First-principles data

- cubic diamond (C), Sn_C-V_C pair, energetically preferred configuration in each charge state: hybrid DFT (HSE06) thermodynamic transition level ε(0/-1) relative to the valence band maximum at a hydrostatic volumetric strain of -1.5% 2.323 eV, thermodynamic transition level ε(0/-1) relative to the valence band maximum at a hydrostatic volumetric strain of +1.5% 2.283 eV, ε(0/-1) − E_VBM at -2% (001) biaxial strain, lowest-energy orientation 2.143 eV, ε(0/-1) − E_VBM at +2% (001) biaxial strain, lowest-energy orientation 1.959 eV, thermodynamic transition level (0/-1) relative to the valence band maximum, uniaxial stress along [110] giving -1% strain, energetically preferred orientation 2.245 eV, thermodynamic transition level (0/-1) relative to the valence band maximum, uniaxial stress along [110] giving +1% strain, energetically preferred orientation 2.189 eV